First-principles data

RbTl2Al3F12 (R-3m) was studied in DFT-r2SCAN, where its energy above hull (E_hull) equals 14 meV/atom, its cohesive energy (E_coh) equals 4.84 eV per atom, its density equals 5.08 g cm⁻³ and its ΔEf with SOC equals -3.357 eV per atom. K2Ca2AsP (P4mm) was studied in r2SCAN+rVV10, where its energy above hull (E_hull) equals 1 meV/atom, its cohesive energy (E_coh) equals 3.15 eV per atom and its density equals 2.30 g cm⁻³. orthorhombic LaZnInTe3 (Cmcm) was studied in r2SCAN+rVV10, where its effective mass of electrons equals 0.65 m_0. Within r2SCAN shifted to the HSE06 gap, Rb3YPu2O9 (P3m1) is found to have a long-wavelength index of refraction of 2.16, an electronic contribution to the dielectric constant of 4.66, a refractive index at 589 nm of 2.29, a Δn (long-wavelength limit) of 0.017, a birefringence Δn at 589 nm of 0.027 and a direct optical absorption onset E_onset at 1 μm⁻¹ of 2.81 eV. AlP2O6F (C2/c) was studied in DFT-r2SCAN, where its energy separation between the two highest valence bands equals 0.11 eV. Within DFT-r2SCAN, Y8PtAu2 (C2/m) is found to have a volume per atom of 27 Å3/atom. Within DFT-r2SCAN, orthorhombic FeRuPt14 (Amm2) is found to have a Fe 3d partial density of states at the Fermi level per eV per Fe atom of 0.40, a Ru 4d partial density of states at the Fermi level per eV per Ru atom of 1.39 and a Pt 5d partial density of states at the Fermi level per eV per Pt atom of 1.29. Within DFT-r2SCAN, monoclinic Co2Ni5Pd5 (C2/m) is found to have a net magnetization of 0.8 μB per atom. Within DFT-r2SCAN, orthorhombic La2PdCu (Amm2) is found to have a La 5d partial density of states at the Fermi level per eV per La atom of 1.34, a La 4f partial density of states at the Fermi level per eV per La atom of 0.12, a Pd 4d partial density of states at the Fermi level per eV per Pd atom of 0.13 and a Cu 3d partial density of states at the Fermi level per eV per Cu atom of 0.10. Within DFT-r2SCAN, hexagonal Mg3NiIr2In3 (P-62m) is found to have a K0 of 110 GPa. trigonal Cr3SBr7 (P3m1) was studied in DFT-HSE06, where its computed Eg equals 2.5 eV. tetragonal Sr2CaPd4Ga3 (P-4m2) was studied in DFT-r2SCAN, where its unscreened intraband plasma energy equals 4.06 eV, its minimum unscreened ħω_p over polarizations equals 3.63 eV, its lowest plasmon excitation energy equals 11.38 eV, its −ε′/ε″ (633 nm) equals 0.76, its fraction of incident sunlight absorbed by an opaque specimen equals 37 % and its visible light transmittance of a 10 nm film equals 43 %. Within r2SCAN+rVV10, orthorhombic Ba7AsS5 (Cmcm) is found to have a Ba 5p electron count per atom (filled states) of 6.0, a barycentre of the filled part of the Ba 5p band referenced to the Fermi energy of -14.21 eV, an As 4s electron count per atom (filled states) of 1.8, a barycentre of the filled part of the As 4s band referenced to the Fermi energy of -9.70 eV, an As 4p electron count per atom (filled states) of 4.9 and a barycentre of the filled part of the As 4p band referenced to the Fermi energy of -1.74 eV. La6YAg5 (Cmmm) was studied in DFT-r2SCAN, where its small-sphere absorption in water over the 400–700 nm range equals 27 μm²/μm³ and its small-sphere absorption in water over the 700–1350 nm range equals 5.2 μm²/μm³. Y3Cu4P4O2 (I4/mmm) was studied in DFT-r2SCAN, where its elastic constant C11 equals 216 GPa, its elastic constant C12 equals 57.2 GPa, its elastic constant C13 equals 69.8 GPa, its elastic constant C33 equals 142 GPa, its elastic constant C44 equals 38.0 GPa and its elastic constant C66 equals 54.9 GPa. triclinic C18H11IN2O (P-1) was studied in r2SCAN+rVV10, where its electron effective mass for density of states calculations equals 7.7 m_0, its effective density of states at the conduction band edge at 300 K equals 5.4e+20 per cm³, its energy difference between the first and second conduction bands equals 0.11 eV, its effective mass of a hole (m*h) equals 5.2 m_0, its hole density-of-states effective mass equals 5.5 m_0 and its 300 K effective density of valence-band states NV equals 3.2e+20 per cm³.